Simulation summary

Mg5Se6Zn (No. 65) was studied in DFT (PBEsol), where its energy of formation equals -1.1 eV per atom.